Calculated properties

We ran HSE06+SOC on electrons in MgGeAs2 (space group I-42d) and found that its maximum S²σ/τ at 300 K for abs(S) ≥ 100 μV/K is 1.3 ×10¹⁰ W/(m K² s).